DFT results

post-perovskite MgSiO$_{3}$, +1.2% uniaxial strain along [100] by HSE06 -> theoretical E$_{g}$^dir 6.915 eV, E$_{strain}$ 2.076 meV atom⁻¹, uniaxial tensile stress (negative in compression) 7.143 GPa [measured: unstrained MgSiO3 (enstatite, Pbca): band gap = 8.8 eV (300 K, normal-incidence specular reflectance)]
KLiZn$_{3}$O$_{4}$ [Cm] by PET-MAD-S 1.6 (machine-learned potential) -> atomic volume 12 A^3/atom
Pt$_{3}$GeS$_{4}$ [Pmm2] by r2SCAN+rVV10 -> formation energy -0.1 eV per atom
PbGeSO$_{6}$ [P312] by PBEsol -> K$_{0}$ 132 GPa
RaPbCl$_{6}$ [R$\bar{3}$], on the lattice of RaSnCl6 by HSE06 -> theoretical bandgap energy 2.7 eV
Os$_{5}$Sn$_{2}$Si [I4/mmm] by PET-OMat-S (machine-learned potential) -> formation energy 0.4 eV per atom
HfSn$_{3}$SSe$_{7}$ [P3m1] by SevenNet-l3i5+D3(BJ) (machine-learned potential) -> C44 9.52 GPa, Poisson's ratio (Voigt–Reuss–Hill average) 0.273
MgPb$_{3}$S$_{3}$Se [R3m] by PET-MAD-S 1.6 (machine-learned potential) -> Voigt–Reuss–Hill shear modulus 27.83 GPa, Young's modulus (Voigt–Reuss–Hill average) 72.01 GPa, C11 85.43 GPa, C12 39.48 GPa, C13 45.17 GPa, C33 95.66 GPa